Computed values

r2SCAN+rVV10//rev-vdW-DF2 run on CH2C(CH)CH2/Mo(111) adsorption system (remark: the same calculation in rev-vdW-DF2 missed its lab check) finished: formation energy (against CH4(g) and H2(g)) = 3.09 eV